Calculated properties

With r2SCAN+rVV10, we obtain for Re substituting for Ti in 1T-TiSe2 in P-3m1 (11.1% Re) an electronic DOS in a window of about ±0.4 eV centered on the Fermi energy of 0.286 states/eV per atom and a DOS spin polarization near E$_F$ of -3.10 %.